Formula & Space group & Case & Functional & Result \\
\hline
La2CoNiSe6 & R-3 & +1.5% shear strain between [1-100] and [0001] & SevenNet-l3i5 (machine-learned potential) & strain energy Es 0.206 meV/atom; τ 0.205 GPa \\
SnMoS₄ & P2/m & same cell size and shape as SnMoSe₄ & rev-vdW-DF2 & mean density of states in a window of roughly ±0.2 eV centred on EF 0.371 states/eV per atom \\
nitratine (NaNO3) & R-3c & +2.4% biaxial strain in the (0001) plane, other dimensions held & HSE06@PBE & theoretical bandgap 5.20 eV \\
ordered W₀.₅Mo₀.₅SSe & P6̄m2 & biaxial ε∥ = -1%, (0001) plane & GFN1-xTB (tight binding) & strain energy Es 2.264 meV/atom; mean biaxial stress (tension positive) -2.021 GPa \\